Simulation summary

At the r2SCAN level, Sc6As2P3S (C2/m) shows a P 3p PDOS per atom integrated over occupied states of 4.1, an occupied P 3p band centre relative to EF of -3.18 eV, a S 3p PDOS per atom integrated over occupied states of 4.8 and an occupied S 3p band centre relative to EF of -4.83 eV.